First-principles data

| formula | space group | case | functional | remark | result |
|---|---|---|---|---|---|
| MgZnTe2 | P-4m2 | +1% biaxial strain in the (001) plane | PBE+D3 | - | directionally averaged hole effective mass (harmonic mean) 0.271 m₀; E(ε) − E(0) 0.912 meV/atom; mean in-plane normal stress in the tension-positive convention 0.458 GPa |
| cubic NaZnF3 | - | - | GGA-PBE | without LO-TO splitting | ω_max(Γ) 440 cm-1 |